Compound & Space group & System & Method & Remark & Result & lab value \\
\hline
orthorhombic Ti$_{2}$NbNi$_{3}$ & Amm2, #38 & - & PET-OMat-S (machine-learned potential) & - & shear modulus (Hill average) 35.75 GPa; Young's modulus (Hill average) 99.35 GPa; Poisson's ratio (Hill average) 0.390; longitudinal speed of sound in a polycrystal 5.223 km/s; transverse speed of sound in a polycrystal 2.222 km/s; elastic Debye temperature 310.7 K & - \\
cubic BaMoO$_{3}$ & - & - & SevenNet-l3i5 (machine-learned potential) & - & bulk modulus 147 GPa & - \\
trigonal Sc$_{9}$Al$_{3}$N$_{2}$ & P$\bar{3}$m1, #164 & - & mBEEF & - & density of states within about 0.4 eV of the Fermi level 0.778 states/eV per atom & - \\
monoclinic MgCd$_{3}$S$_{2}$TeSe & Pm, #6 & - & r²SCAN & - & formation energy -0.87 eV/atom & - \\
monoclinic V$_{5}$Pd & C2/m, #12 & - & PBEsol & without LO-TO splitting & highest zone-center phonon 327 cm-1 & - \\
Cs5KP2 & P-6m2 & - & WC & - & density of states within about 0.2 eV of the Fermi level 0.261 states/eV per atom & - \\
monoclinic Cu$_{2}$Ga$_{2}$S$_{3}$Te & C2, #5 & - & HSE06 & - & theoretical smallest direct gap 1.837 eV; hole mass (harmonic mean over directions) 0.396 m_e & - \\
Pd5Ag2Cu2Sn3 & Imm2 & +2.4% uniaxial strain along [001], other dimensions held & PET-OMat-S (machine-learned potential) & - & energy relative to the unstrained cell 3.711 meV/atom; uniaxial stress, positive in tension 2.869 GPa & - \\
Ti4TaCrB4 & P3m1 & - & r²SCAN & - & density of states within about 0.2 eV of the Fermi level 0.634 states/eV per atom; spin polarisation near the Fermi level 1.47 %; largest spin moment on one atom 2.447 μB & - \\
monoclinic TaNb$_{4}$MoC$_{3}$ & Cm, #8 & - & SevenNet-0 (machine-learned potential) & - & formation energy -0.48 eV/atom & - \\
orthorhombic Mo$_{2}$InGaO$_{8}$ & Imm2, #44 & at p = 5 GPa & LAK & - & theoretical band gap 0.00 eV & - \\
orthorhombic ScTa$_{3}$O$_{9}$ & Pnma, #62 & - & r²SCAN & - & electron effective mass 1.13 m_e & - \\
monoclinic ZnSi$_{2}$O$_{5}$ & C2/c, #15 & - & HSE06 & - & theoretical band gap 5.54 eV & - \\
MgZn5Se2Te4 & P3m1 & -1.2% biaxial strain in the (0001) plane & PBEsol & - & theoretical smallest direct gap 0.661 eV & - \\
tetragonal BaCaNi$_{2}$Si$_{2}$ & P4mm, #99 & - & MACE-MPA-0 (machine-learned potential) & doubtful: it relaxed to a cell whose proportions differ from the given one's by over 8% & bulk modulus 34 GPa & - \\
NbW2Mo3Co7 & R3m & -2.4% biaxial strain in the (0001) plane & r²SCAN & - & strain normal to the (0001) plane 2.025 % & - \\
cubic TaFe$_{3}$ & Fm$\bar{3}$m, #225 & - & HSE06 & - & magnetic moment 1.67 μB/atom & - \\
rhombohedral Sc$_{3}$AlSe$_{3}$S$_{3}$ & R3, #146 & - & PBE0 & - & theoretical smallest direct gap 3.353 eV & - \\
Nb5Si3 & I4/mcm & -3.6% biaxial strain in the (110) plane, other dimensions held & r²SCAN & - & mean distance to the nearest neighbour 2.506 Å; shortest distance from Nb to its first shell of neighbours 2.516 Å; longest distance from Nb to its first shell of neighbours 3.146 Å & - \\
trigonal InAlAs$_{2}$ & P3m1, #156 & - & LAK & - & volume 26.6 Å³/atom & - \\
tetragonal Y$_{3}$Sc$_{2}$Ga$_{2}$N$_{7}$ & I4/mmm, #139 & - & PBEsol & - & formation energy -1.32 eV/atom & - \\
orthorhombic SrMnIrAs$_{2}$ & F222, #22 & [001] axis strained uniaxially by +1.6% & optPBE-vdW & - & magnetic moment 0.00 μB/atom & - \\
rhombohedral Mn$_{5}$CoNi & R3m, #160 & +2% (0001) biaxial strain, out-of-plane dimension fixed & HSE06 & - & theoretical band gap 0.00 eV & - \\
hexagonal YGe & P6$_{3}$/mmc, #194 & wurtzite starting geometry & PET-OMAD-S (machine-learned potential) & - & formation energy -0.30 eV/atom & - \\
monoclinic Cd$_{4}$SnSiO$_{8}$ & P2/m, #10 & at p = 6 GPa & r²SCAN & - & volume 11.5 Å³/atom & - \\
monoclinic C$_{2}$H$_{8}$MnN$_{2}$O$_{4}$Te$_{2}$ & P2$_{1}$/c, #14 & at p = 8 GPa & r²SCAN & - & magnetic moment 0.26 μB/atom & - \\
MnC18N5H16O4 & P-1 & +4.5% uniaxial strain along [001], other dimensions held & r²SCAN & doubtful & hole mass (harmonic mean over directions) 1.455 m_e & - \\
3R β-CuCNS & R3m, #160 & - & HSEsol & - & theoretical band gap 3.36 eV & optical gap 3.6 eV (β, p-type, absorption edge at 345 nm, diffuse reflectance) \\
cubic HfRuFeGe & F$\bar{4}$3m, #216 & - & MACE-MPA-0 (machine-learned potential) & - & longitudinal speed of sound in a polycrystal 5.392 km/s; transverse speed of sound in a polycrystal 2.823 km/s; elastic Debye temperature 386.4 K & - \\
tetragonal Sc$_{3}$HfAg$_{4}$ & I4/mmm, #139 & ordered I4/mmm structure with 50% unlike-atom pairs & r²SCAN & - & density 7.791 g/cm³; mean distance to the nearest neighbour 2.938 Å; lattice constant a 4.840 Å; lattice constant c 27.11 Å & - \\
XeF2 & I4/mmm & +1.5% uniaxial strain along [001] & rVV10 & - & volume 20.7 Å³/atom & - \\
monoclinic Cd$_{6}$S$_{2}$SeTe$_{3}$ & Cm, #8 & (001)-plane biaxial strain: -2% & HSEsol & - & theoretical smallest direct gap 1.061 eV & - \\